{"formula": "trigonal Cd₂STe", "sg": "P3m1, #156", "case": "neutral point defect Te_Cd (site 4 of 6), 36-atom supercell, referenced to the pure elements", "xc": "PET-MAD-S 1.6 (machine-learned potential)", "formation energy [eV]": 2.49}
{"formula": "trigonal GeSi₉Sn₂", "sg": "P3m1, #156", "case": "neutral point defect Vac_Sn (next to 3 Ge and 1 Si), 48-atom supercell, referenced to the pure elements", "xc": "DFT (LDA)", "remark": "doubtful: it includes the strain energy of another functional's geometry", "formation energy [eV]": 1.50}
{"formula": "tetragonal InPt₉Sn₂", "sg": "P4/mmm, #123", "case": "neutral point defect Vac_Pt (site 3 of 4), 24-atom supercell, referenced to the pure elements", "xc": "PET-OMat-S (machine-learned potential)", "formation energy [eV]": 0.91}
{"formula": "orthorhombic S₃SeSnSr₂", "sg": "Ama2, #40", "case": "neutral point defect Vac_Se, 28-atom supercell, referenced to the pure elements", "xc": "optB88-vdW", "formation energy [eV]": 1.51}
{"formula": "tetragonal BaCaGe₂Rh₂", "sg": "P4mm, #99", "case": "neutral point defect Rh_Ge (site 1 of 2), 24-atom supercell, referenced to the pure elements", "xc": "DFT-PBEsol", "formation energy [eV]": 1.89}
{"formula": "tetragonal BiPt₉Sn₂", "sg": "P4/mmm, #123", "case": "neutral point defect Cᵢ, 24-atom supercell, referenced to the pure elements", "xc": "DFT (r2SCAN)", "formation energy [eV]": 2.78}
{"formula": "monoclinic Mg₂ScZn₉", "sg": "C2/m, #12", "case": "neutral point defect Sc_Mg, 36-atom supercell, referenced to the pure elements", "xc": "DFT (r2SCAN)", "formation energy [eV]": -1.13}
{"formula": "trigonal CdCl₆CsV", "sg": "P312, #149", "case": "neutral point defect Hᵢ, 27-atom supercell, referenced to the pure elements", "xc": "DFT-PBEsol", "formation energy [eV]": 0.74}
{"formula": "hexagonal KLiO₄S", "case": "neutral point defect Vac_Li, 42-atom supercell, referenced to the pure elements", "xc": "DFT-PBEsol", "formation energy [eV]": 5.27}
{"formula": "orthorhombic AsGa₄PSb₂", "sg": "Amm2, #38", "case": "neutral point defect Pᵢ, 32-atom supercell, referenced to the pure elements", "xc": "r2SCAN+D4", "formation energy [eV]": 2.16}
{"formula": "Sr2LaInTe4", "sg": "P2/m", "case": "neutral Te vacancy (next to 1 In, 2 La and 3 Sr), 32-atom cell, from the pure elements", "xc": "hybrid DFT (HSE06)", "remark": "doubtful: it includes the strain energy of another functional's geometry", "formation energy [eV]": 4.27}
{"formula": "orthorhombic AuBaS₃Sc", "sg": "Cmcm, #63", "case": "neutral point defect Au_S (3-fold site), 36-atom supercell, referenced to the pure elements", "xc": "DFT-PBEsol", "formation energy [eV]": 2.88}
{"formula": "cubic PbPdTi", "sg": "F-43m, #216", "case": "neutral point defect Pb_Pd, 24-atom supercell, referenced to the pure elements", "xc": "LAK", "remark": "doubtful: it includes the strain energy of another functional's geometry", "formation energy [eV]": 5.12}
{"formula": "monoclinic Ga₆N₅Sb", "sg": "Pm, #6", "case": "neutral point defect Cuᵢ, 24-atom supercell, referenced to the pure elements", "xc": "PET-MAD-S 1.6 (machine-learned potential)", "formation energy [eV]": 2.81}
{"formula": "tetragonal Au₁₂CuIn₃", "sg": "P4/mmm, #123", "case": "neutral point defect In_Au (site 1 of 5), 32-atom supercell, referenced to the pure elements", "xc": "DFT (r2SCAN)", "remark": "doubtful", "formation energy [eV]": -0.33}
{"formula": "monoclinic CaLu₂Po₄", "sg": "P2/m, #10", "case": "neutral point defect Vac_Po (5-fold site), 28-atom supercell, referenced to the pure elements", "xc": "hybrid DFT (HSE06)", "remark": "doubtful: it includes the strain energy of another functional's geometry", "formation energy [eV]": 3.70}
{"formula": "cubic Co₄HfY", "sg": "F-43m, #216", "case": "neutral point defect Hf_Y, 24-atom supercell, referenced to the pure elements", "xc": "DFT (r2SCAN)", "formation energy [eV]": -0.82}
{"formula": "triclinic NbS₄W", "sg": "P1, #1", "case": "neutral point defect Vac_W, 36-atom supercell, referenced to the pure elements", "xc": "PET-OMat-S (machine-learned potential)", "remark": "doubtful: it includes the strain energy of another functional's geometry", "formation energy [eV]": 6.08}
{"formula": "orthorhombic LiN₄NbSc₂", "sg": "Fmm2, #42", "case": "neutral point defect Vac_N (next to 2 Li, 2 Nb and 2 Sc), 32-atom supercell, referenced to the pure elements", "xc": "hybrid DFT (HSE06)", "remark": "doubtful: it includes the strain energy of another functional's geometry", "formation energy [eV]": 2.67}
{"formula": "monoclinic Ge₅SSe₅Sn", "sg": "Pm, #6", "case": "neutral point defect Ge_Se (site 3 of 5), 24-atom supercell, referenced to the pure elements", "xc": "hybrid DFT (HSE06)", "remark": "doubtful: it includes the strain energy of another functional's geometry", "formation energy [eV]": 1.84}
{"formula": "orthorhombic B₄Co₄Fe₃Ni", "sg": "Cmm2, #35", "case": "neutral point defect Fe_Co (next to 4 B, 3 Co, 5 Fe and 3 Ni), 36-atom supercell, referenced to the pure elements", "xc": "hybrid DFT (HSE06)", "remark": "doubtful: it includes the strain energy of another functional's geometry", "formation energy [eV]": 0.25}
{"formula": "trigonal CaCu₆Sb₄", "sg": "P3, #143", "case": "neutral point defect Vac_Cu (10-fold site), 33-atom supercell, referenced to the pure elements", "xc": "DFT-PBEsol", "formation energy [eV]": 0.27}
{"formula": "tetragonal CaLa₂NSb", "sg": "P4/mmm, #123", "case": "neutral point defect Oᵢ, 30-atom supercell, referenced to the pure elements", "xc": "hybrid DFT (HSE06)", "remark": "doubtful: it includes the strain energy of another functional's geometry", "formation energy [eV]": -3.50}
{"formula": "BaCo2Ga9", "sg": "P6/mmm", "case": "neutral H interstitial, 24-atom cell, from the pure elements", "xc": "DFT-PBEsol", "formation energy [eV]": 0.31}
{"formula": "monoclinic NbS₁₀W₄", "sg": "Cm, #8", "case": "neutral point defect Vac_S (site 6 of 10), 30-atom supercell, referenced to the pure elements", "xc": "r2SCAN+D3(BJ)+SOC", "remark": "doubtful: it includes the strain energy of another functional's geometry", "formation energy [eV]": 3.41}
{"formula": "monoclinic Al₃GaSb₄", "sg": "Cc, #9", "case": "neutral point defect Vac_Al (site 3 of 3), 32-atom supercell, referenced to the pure elements", "xc": "DFT (r2SCAN)", "formation energy [eV]": 2.97}
{"formula": "trigonal NiSb₂Ti₃Zr₃", "sg": "P31m, #157", "case": "neutral point defect Sb_Ti, 27-atom supercell, referenced to the pure elements", "xc": "DFT-PBEsol", "formation energy [eV]": 0.07}
{"formula": "trigonal AsPSb₂Zr₄", "sg": "P-3m1, #164", "case": "neutral point defect Vac_Zr (3-fold site), 32-atom supercell, referenced to the pure elements", "xc": "DFT (LDA)", "remark": "doubtful: it includes the strain energy of another functional's geometry", "formation energy [eV]": 4.18}
{"formula": "hexagonal Al₃RuTa₂", "sg": "P6₃/mmc, #194", "case": "neutral point defect Ta_Ru, 36-atom supercell, referenced to the pure elements", "xc": "DFT (r2SCAN)", "formation energy [eV]": 2.11}
{"formula": "cubic CrNb", "sg": "Pm-3m, #221", "case": "neutral point defect Cr_Nb, chromium-rich, 32 atoms/cell", "xc": "r2SCAN+rVV10", "formation energy [eV]": 1.03}
{"formula": "tetragonal InMg₄Pd₃", "sg": "P4/mmm, #123", "case": "neutral point defect In_Pd (site 1 of 3), 32-atom supercell, referenced to the pure elements", "xc": "rMS-RPBEl", "remark": "doubtful: it includes the strain energy of another functional's geometry", "formation energy [eV]": 1.41}
{"formula": "ScAl3N4", "sg": "Amm2", "case": "neutral Al vacancy (site 1 of 2), 64-atom cell, from the pure elements", "xc": "OFR2", "remark": "doubtful: it includes the strain energy of another functional's geometry", "formation energy [eV]": 8.77}